Calculated properties

We ran ωB97M-V//r2SCAN+rVV10 on AlMe3 adsorbed on a free monolayer of WSe2 (coverage 0.66 per nm², intact) (remark: not checked against measurements; counts from the monomer, though the vapour can be largely dimers) and found that its electronic adsorption energy ΔE$_{ads}$, exothermic negative is -0.62 eV.

When SiCl(CH$_3$)$_3$ on Ru(0001) is calculated with RPBE//rev-vdW-DF2 (remark: the same calculation in rev-vdW-DF2 missed its lab check), the adsorbate binding energy (negative = attractive) is 0.27 eV and the formation energy relative to CH$_4$(g), SiH$_4$(g), HCl(g) and H$_2$(g) is 0.36 eV.